Computed values

| Formula | Space group | System | expt. | Functional | Remark | Result |
|---|---|---|---|---|---|---|
| orthorhombic LiCN | Pnma, No. 62 | [001]–[010] shear strain: +1.2% | - | GGA-PBEsol | doubtful | directional harmonic mean hole mass ⟨1/m_h*⟩⁻¹ 6.200 m₀ |
| tetragonal GdHgAsO | P4/nmm, No. 129 | - | - | GGA-PBEsol | doubtful: the gap is so narrow that the bands may be inverted | directional harmonic mean hole mass ⟨1/m_h*⟩⁻¹ 0.148 m₀ |
| WZ InAs | - | - | - | WC | - | minimum optical phonon frequency ω_min at the Γ point (imaginary modes negative) 37.49 cm⁻¹ |
| tetragonal Ta4AlSn | I422, No. 97 | - | - | HSE | - | near-Fermi-level density of states (DOS, window half-width ≈ 0.2 eV) 0.488 states/eV per atom; G_Hill 85.38 GPa; Young's modulus (Voigt–Reuss–Hill average) 222.7 GPa; elastic stiffness c11 263.9 GPa; elastic stiffness c12 189.8 GPa; elastic stiffness c13 123.2 GPa |
| monoclinic Nb2Ni2Zn3 | C2/m, No. 12 | -1% [010] uniaxial strain | - | r²SCAN | - | atomic volume 14.0 Å3/atom |
| monoclinic Tl2SnSeTe | P2_1/m, No. 11 | - | - | r²SCAN | - | reflectivity R(λ = 589 nm) 43.06 %; index of refraction n for 589 nm light 4.135; index of refraction n for 193 nm light 1.024; absorption index k at 193 nm 1.738 |
| orthorhombic VPtGa | Cmcm, No. 63 | -4.5% [010] uniaxial strain | - | r²SCAN | - | total magnetic moment per atom 0.00 μ_B/atom |
| RuPtRhAl | F-43m | on the lattice of RuPtNiAl | - | r²SCAN | - | calculated E_g 0.00 eV |
| tetragonal Pd6Si | P4/mmm, No. 123 | - | - | PET-OMat-S (machine-learned potential) | - | atomic volume 15.4 Å3/atom |
| ScInS2 | P63/mmc | -1% biaxial strain in the (10-10) plane | - | GGA-PBEsol | - | strain energy E_s 1.891 meV per atom; mean in-plane normal stress in the tension-positive convention -1.242 GPa; directional harmonic mean hole mass ⟨1/m_h*⟩⁻¹ 0.280 m₀ |
| Ir3Se2Te4 | C2/m | -0.75% uniaxial strain along [100] | - | v2-sregTM | - | near-Fermi-level density of states (DOS, window half-width ≈ 0.2 eV) 0.183 states/eV per atom |
| trigonal Sc2In3AlN6 | P3m1, No. 156 | (0001) plane strained biaxially by +3.6% | - | HSE | - | strain perpendicular to the (0001) plane -1.613 % |
| TlI-type SnS | - | (010) plane strained biaxially by +2% | unstrained SnS (orthorhombic, Pnma): electron mass = 0.45 m_e (density-of-states) | HSE | doubtful | average electron effective mass 0.23 m₀ |
| NaTbS2 | R-3m | - | - | GGA-PBEsol | - | atomic volume 22.3 Å3/atom |
| α-MnMoO4-type CrVO4 | C2/m | at 1.5 GPa | CrVO4 (Cmcm) at ambient pressure: ordered moment = 2.1 μB (for Cr, 4.2 K) | GGA-PBEsol | - | largest atomic spin magnetic moment 2.591 μ_B |
| Nb3CrC2N2 | P3m1 | spins alternating (10-10) planes | - | GGA-PBEsol | - | mass per unit volume 7.886 g/cm3; mean nearest-neighbor separation 2.129 angstrom |